Calculated properties

We ran GGA-PBE on orthorhombic ZrTiSi<sub>2</sub> [Cmmm] (at the lattice parameters of NbTiSi<sub>2</sub>) and found that its average distance from each atom to its closest neighbor is 2.559 Å and its mean distance d<sub>avg</sub> of the 12 nearest atoms from the Zr site is 2.867 Å.
We ran GGA-PBEsol on hcp Sm [P6<sub>3</sub>/mmc] and found that its D<sub>calc</sub> is 7.248 g/cc, its average distance from each atom to its closest neighbor is 3.639 Å, its cell parameter a is 3.666 Å, its c is 5.919 Å and its mean distance d<sub>avg</sub> of the 12 nearest atoms from the Sm site is 3.652 Å. Experiment gives it a density of 7.353 g/cm³ (β, hcp, 723 K, phase stabilized by impurities) and a = 3.663, c = 5.845 Å (β, hcp, phase stable above 734 C).